DFT results

- LaPb2RbBr8 (#10): r2SCAN+rVV10 shifted to the HSE06 gap long-wavelength refractive index 1.96, high-frequency dielectric constant ε∞ 3.83, n(589 nm) 2.03, optical anisotropy Δn in the long-wavelength limit 0.066, double refraction for 589 nm light 0.074, constringence 18
- Ba2SrFe2O6 (I4/mmm): r2SCAN+U shear modulus of elasticity 53.4 GPa, modulus of elasticity in tension 138 GPa, lateral contraction ratio ν 0.29, ρ 5.78 g/cm^3, incompressibility K 108 GPa, universal elastic anisotropy (AU) 1.1
- SrAu2Sn2 (P4/nmm): DFT-r2SCAN mean atomic volume 25.2 A^3/atom
- CaIrZn4 (Pmma): DFT-r2SCAN width of the photon-energy range with hyperbolic dispersion 0.00 eV, mean imaginary part of the interband dielectric function from 800 to 2500 nm 47
- HfScSb (#139): DFT-r2SCAN density of electronic states at εF 0.92 per eV per atom
- Ni10ZrCa (#47): DFT-r2SCAN electric field gradient (EFG) Vzz at calcium nuclei 2.52 ×10²¹ V/m², Ca-site field-gradient asymmetry parameter 0.00, Ca quadrupolar coupling magnitude 2.49 MHz, highest NQR transition frequency for Ca 0.533 MHz, electric field gradient (EFG) Vzz at zirconium nuclei 9.16 ×10²¹ V/m², Zr-site field-gradient asymmetry parameter 0.12
- PtIr3Rh3 (#148): DFT-r2SCAN interband imaginary permittivity ε″ at 0.5 eV 218, interband imaginary permittivity ε″ at 0.75 eV 97, interband imaginary permittivity ε″ at 1 eV 62, interband imaginary permittivity ε″ at 1.25 eV 52, interband imaginary permittivity ε″ at 1.5 eV 45, interband imaginary permittivity ε″ at 2 eV 34
- YbB2C (#135): DFT-r2SCAN occupied C 2p band centre relative to EF -4.82 eV